Simulation summary

## K2SCl6 (space group Fm-3m)
r²SCAN results
unit-cell parameter a: 9.731 Å

## half-Heusler ZrNiGe (space group F-43m), (110) surface, 4.1 Å film
HSEsol+SOC results
remark: doubtful: it includes the strain energy of another functional's geometry
surface energy: 2.25 J m-2

## TaZr4C4(100) (space group I4/m), 10.9 Å thick layer
GGA-PBEsol results
work function Φ: 3.37 eV

## Bi2MgTe4 (space group R-3m), nanosheet, 1L
rVV10 results
ionization potential (IP): 5.35 eV

## Pd4ScBa2Sb3 (space group C222), strontium-for-barium substitution, 1 out of 6
PET-MAD-S 1.6 (machine-learned potential) results
substitutional energy: 0.08 eV

## W2ReO9 (space group Cmmm), neutral O vacancy (site 4 of 4), 24-atom cell
r²SCAN results
average outward displacement of the defect's nearest neighbors: 0.084 Å
maximum change in position of a host atom: 0.236 Å

## ZnNbTi2 (space group P4/mmm), neutral titanium vacancy, 32-atom simulation cell
HSE results
DOS within ~0.4 eV of EF: 0.766 states/eV per atom

## Zr4CO (space group Pnc2)
r²SCAN results
DOS within ~0.4 eV of EF: 0.681 states/eV per atom